Calculated properties

According to r2SCAN meta-GGA, an O atom (bonded to 4 In; to 3 In without the defect; 3.46 Å from the defect) at an O vacancy (charge +2; the missing O was bonded to 4 In; nearest metals In at 2.1 Å, In at 2.2 Å, In at 2.3 Å, In at 2.7 Å and In at 3.5 Å) in a-In2O3 (remark: such values missed their lab check; a learned potential made the glass; the structure isn't a minimum in HSE06; includes a lasting rearrangement of the glass; the sign means little, as η is near 1) has a ¹⁷O quadrupole coupling constant (C_Q) of -2.21 MHz and a quadrupolar asymmetry parameter ηQ of 0.97.
According to HSE06 on r²SCAN geometries, an O atom (bonded to 1 In and 3 Zn at 1.93 to 2.24 Å) in amorphous In-Zn-O with In:Zn = 1:1 (defect-free, quenched sample 2) (remark: such values missed their lab check; a learned potential made the glass) has a ¹⁷O quadrupole coupling constant (C_Q) of 1.64 MHz.
According to LAK on r²SCAN geometries, an O atom (bonded to 1 In, 2 Ga and 1 Zn; 3.00 Å from the defect) at an O vacancy (charge 0; the missing O was bonded to 1 In and 2 Ga; nearest metals Ga at 1.6 Å, Ga at 1.7 Å, In at 2.0 Å, Ga at 3.0 Å and Ga at 3.3 Å) in In-Ga-Zn oxide (amorphous, 1:4:1 metal atomic ratio) (remark: such values missed their lab check; a learned potential made the glass) has a ¹⁷O quadrupole coupling constant (C_Q) of -3.12 MHz.
At the r2SCAN meta-GGA level, an O atom (bonded to 3 In and 1 Ga; to 2 In and 1 Ga without the defect; 3.44 Å from the defect) at interstitial H (charge -1; as a hydroxyl; nearest metals Zn at 2.4 Å, Zn at 2.6 Å, In at 2.8 Å, In at 2.8 Å and In at 2.9 Å) in a-InGaZnO4 (remark: such values missed their lab check; a learned potential made the glass; it may ionize in a larger cell; metals trap two of the electrons, and in HSE06 such forms are almost never as stable as charge +1) shows a ¹⁷O quadrupole coupling constant (C_Q) of 2.26 MHz and a quadrupolar asymmetry parameter ηQ of 0.83.
At the r2SCAN meta-GGA level, an O atom (bonded to 2 Ga and 1 Zn; 3.14 Å from the defect) at an O vacancy holding two H (charge +2; as one H on metal and a hydroxyl; the missing O was bonded to 1 In and 3 Zn; nearest metals Zn at 1.9 Å, Zn at 2.0 Å, Zn at 2.4 Å, In at 2.6 Å and Ga at 3.1 Å) in In-Ga-Zn oxide (amorphous, 1:1:4 metal atomic ratio) (remark: such values missed their lab check; a learned potential made the glass) shows a ¹⁷O quadrupole coupling constant (C_Q) of 5.53 MHz and a quadrupolar asymmetry parameter ηQ of 0.55.
At the r2SCAN meta-GGA level, an O atom (bonded to 1 In, 1 Ga and 1 Zn; 3.17 Å from the defect) at an O vacancy (charge +2; the missing O was bonded to 3 In and 1 Zn; nearest metals In at 2.4 Å, In at 2.5 Å, In at 2.6 Å, Zn at 2.8 Å and In at 3.5 Å) in In-Ga-Zn oxide (amorphous, 3:1:2 metal atomic ratio) (remark: such values missed their lab check; a learned potential made the glass) shows a ¹⁷O quadrupole coupling constant (C_Q) of -3.39 MHz and a quadrupolar asymmetry parameter ηQ of 0.74.
At the r2SCAN meta-GGA level, an O atom (bonded to 1 In and 3 Zn; 2.79 Å from the defect) at an O vacancy holding one H (charge -1; as H on metal; the missing O was bonded to 2 Ga and 2 Zn; nearest metals Ga at 1.3 Å, Zn at 1.8 Å, Zn at 2.0 Å, Zn at 3.1 Å and Ga at 3.6 Å) in In-Ga-Zn oxide (amorphous, 1:3:6 metal atomic ratio) (remark: such values missed their lab check; a learned potential made the glass; metals trap two of the electrons, and in HSE06 such forms are almost never as stable as charge +1; includes a lasting rearrangement of the glass) shows a ¹⁷O quadrupole coupling constant (C_Q) of 3.73 MHz and a quadrupolar asymmetry parameter ηQ of 0.15.
According to r2SCAN meta-GGA, an O atom (bonded to 2 In and 1 Zn; to 2 In and 2 Zn without the defect; 3.50 Å from the defect) at an O vacancy (charge 0; the missing O was bonded to 2 In and 2 Zn; nearest metals Zn at 1.6 Å, In at 1.9 Å, In at 2.2 Å, Zn at 2.4 Å and In at 3.5 Å) in In-Ga-Zn oxide (amorphous, 2:1:1 metal atomic ratio) (remark: such values missed their lab check; a learned potential made the glass) has a ¹⁷O quadrupole coupling constant (C_Q) of -5.39 MHz and a quadrupolar asymmetry parameter ηQ of 0.86.
At the LAK on r²SCAN geometries level, an O atom (bonded to 3 Ga at 1.90 to 1.95 Å) in amorphous Ga-Zn-O with Ga:Zn = 1:1 (defect-free, quenched sample 2) (remark: such values missed their lab check; a learned potential made the glass) shows a ¹⁷O quadrupole coupling constant (C_Q) of 5.67 MHz.
At the r²SCAN with semicore states level, an O atom (bonded to 1 In and 3 Zn at 2.00 to 2.17 Å) in amorphous In-Zn-O with In:Zn = 1:3 (defect-free, quenched sample 2) (remark: such values missed their lab check; a learned potential made the glass) shows a ¹⁷O quadrupole coupling constant (C_Q) of 2.98 MHz.
At the HSE06 on r²SCAN geometries level, an O atom (bonded to 2 In and 1 Ga; 3.62 Å from the defect) at interstitial H (charge -1; as a hydroxyl; nearest metals In at 2.4 Å, Ga at 2.5 Å, In at 2.5 Å, In at 2.7 Å and Ga at 3.0 Å) in amorphous In-Ga-O with In:Ga = 1:1 (remark: such values missed their lab check; a learned potential made the glass; metals trap two of the electrons, and in HSE06 such forms are almost never as stable as charge +1; includes a lasting rearrangement of the glass) shows a ¹⁷O quadrupole coupling constant (C_Q) of 5.03 MHz.
At the HSE06 on r²SCAN geometries level, an O atom (bonded to 1 In, 1 Ga and 1 Zn; 3.81 Å from the defect) at interstitial H (charge -1; as a hydroxyl; nearest metals Zn at 2.5 Å, In at 2.6 Å, Zn at 2.6 Å, Zn at 2.9 Å and Zn at 3.0 Å) in In-Ga-Zn oxide (amorphous, 1:1:2 metal atomic ratio) (remark: such values missed their lab check; a learned potential made the glass; it may ionize in a larger cell; metals trap two of the electrons, and in HSE06 such forms are almost never as stable as charge +1; includes a lasting rearrangement of the glass) shows a ¹⁷O quadrupole coupling constant (C_Q) of 5.65 MHz.
According to HSE06 on r²SCAN geometries, an O atom (bonded to 3 In and 1 Zn; 2.79 Å from the defect) at an O vacancy holding one H (charge +1; as H on metal; the missing O was bonded to 3 In and 1 Zn; nearest metals In at 2.1 Å, In at 2.2 Å, Zn at 2.4 Å, In at 2.8 Å and In at 3.4 Å) in In-Ga-Zn oxide (amorphous, 10:1:1 metal atomic ratio) (remark: such values missed their lab check; a learned potential made the glass) has a ¹⁷O quadrupole coupling constant (C_Q) of 4.19 MHz.
According to LAK on r²SCAN geometries, an O atom (bonded to 1 In and 2 Ga; to 2 In and 2 Ga without the defect; 2.85 Å from the defect) at interstitial H (charge -1; as a hydroxyl; nearest metals In at 2.6 Å, In at 2.7 Å, Ga at 2.9 Å, Ga at 3.0 Å and Ga at 3.2 Å) in amorphous In-Ga-O with In:Ga = 1:2 (remark: such values missed their lab check; a learned potential made the glass; metals trap two of the electrons, and in HSE06 such forms are almost never as stable as charge +1; includes a lasting rearrangement of the glass) has a ¹⁷O quadrupole coupling constant (C_Q) of 4.26 MHz.
At the LAK on r²SCAN geometries level, an O atom (bonded to 1 In and 3 Zn at 1.91 to 2.22 Å) in amorphous In-Zn oxide (In:Zn = 2:1) (defect-free, quenched sample 1) (remark: such values missed their lab check; a learned potential made the glass) shows a ¹⁷O quadrupole coupling constant (C_Q) of 2.79 MHz.
At the HSE06 on r²SCAN geometries level, an O atom (bonded to 2 In and 1 Ga; 2.60 Å from the defect) at an O vacancy holding one H (charge -1; as H on metal; the missing O was bonded to 1 In, 2 Ga and 1 Zn; nearest metals Ga at 1.6 Å, In at 1.8 Å, Ga at 2.1 Å, Zn at 2.6 Å and Zn at 3.6 Å) in In-Ga-Zn oxide (amorphous, 1:2:1 metal atomic ratio) (remark: such values missed their lab check; a learned potential made the glass; metals trap two of the electrons, and in HSE06 such forms are almost never as stable as charge +1) shows a ¹⁷O quadrupole coupling constant (C_Q) of 5.47 MHz.
According to HSE06 on r²SCAN geometries, an O atom (bonded to 2 Ga and 1 Zn; 2.69 Å from the defect) at interstitial H (charge -1; as a hydroxyl; nearest metals Ga at 2.5 Å, Ga at 2.6 Å, Ga at 2.6 Å, Ga at 2.7 Å and Ga at 2.8 Å) in amorphous Ga-Zn-O with Ga:Zn = 5:1 (remark: such values missed their lab check; a learned potential made the glass; metals trap two of the electrons, and in HSE06 such forms are almost never as stable as charge +1; the sign means little, as η is near 1) has a ¹⁷O quadrupole coupling constant (C_Q) of 4.15 MHz.
According to HSE06 on r²SCAN geometries, an O atom (bonded to 2 In and 2 Zn; 3.09 Å from the defect) at an O vacancy (charge 0; the missing O was bonded to 2 In and 2 Zn; nearest metals In at 1.4 Å, Zn at 2.2 Å, Zn at 2.6 Å, Zn at 2.6 Å and In at 2.7 Å) in In-Ga-Zn oxide (amorphous, 5:1:6 metal atomic ratio) (remark: such values missed their lab check; a learned potential made the glass) has a ¹⁷O quadrupole coupling constant (C_Q) of 2.87 MHz.
At the LAK on r²SCAN geometries level, an O atom (bonded to 1 Ga and 2 Zn at 1.82 to 1.97 Å) (the higher in coupling of 2 such) in amorphous Ga-Zn oxide (Ga:Zn = 1:5) (defect-free, quenched sample 1) (remark: such values missed their lab check; a learned potential made the glass) shows a ¹⁷O quadrupole coupling constant (C_Q) of 4.93 MHz.
According to LAK on r²SCAN geometries, an O atom (bonded to 3 Ga; 3.83 Å from the defect) at interstitial H (charge +1; as a hydroxyl; nearest metals Ga at 2.3 Å, Ga at 2.4 Å, Ga at 2.4 Å, Ga at 2.8 Å and Ga at 3.0 Å) in a-Ga2O3 (remark: such values missed their lab check; a learned potential made the glass) has a ¹⁷O quadrupole coupling constant (C_Q) of 4.94 MHz.
According to HSE06 on r²SCAN geometries, an O atom (bonded to 2 In, 1 Ga and 1 Zn; 3.72 Å from the defect) at an O vacancy holding two H (charge 0; as two H on metals; the missing O was bonded to 4 In; nearest metals In at 2.1 Å, In at 2.2 Å, In at 2.6 Å, In at 2.6 Å and In at 3.3 Å) in In-Ga-Zn oxide (amorphous, 4:2:3 metal atomic ratio) (remark: such values missed their lab check; a learned potential made the glass) has a ¹⁷O quadrupole coupling constant (C_Q) of 3.42 MHz.
At the LAK on r²SCAN geometries level, an O atom (bonded to 1 Ga and 3 Zn; 3.32 Å from the defect) at an O vacancy (charge +2; the missing O was bonded to 2 Ga and 2 Zn; nearest metals Ga at 2.1 Å, Zn at 2.4 Å, Zn at 2.8 Å, Ga at 3.0 Å and Zn at 3.4 Å) in amorphous Ga-Zn-O with Ga:Zn = 1:2 (remark: such values missed their lab check; a learned potential made the glass; includes a lasting rearrangement of the glass) shows a ¹⁷O quadrupole coupling constant (C_Q) of 2.25 MHz.
According to HSE06 on r²SCAN geometries, an O atom (bonded to 1 In, 1 Ga and 2 Zn at 1.84 to 2.31 Å) in In-Ga-Zn oxide (amorphous, 4:1:1 metal atomic ratio) (defect-free, quenched sample 1) (remark: such values missed their lab check; a learned potential made the glass) has a ¹⁷O quadrupole coupling constant (C_Q) of 3.80 MHz.
According to r2SCAN meta-GGA, an O atom (bonded to 1 In, 1 Ga and 1 Zn; 3.90 Å from the defect) at interstitial H (charge +1; as a hydroxyl; nearest metals In at 2.3 Å, In at 2.6 Å, In at 2.7 Å, In at 2.7 Å and Ga at 3.0 Å) in amorphous In-Ga-Zn oxide (In:Ga:Zn = 2:2:1) (remark: such values missed their lab check; a learned potential made the glass; includes a lasting rearrangement of the glass) has a ¹⁷O quadrupole coupling constant (C_Q) of 4.10 MHz and a quadrupolar asymmetry parameter ηQ of 0.23.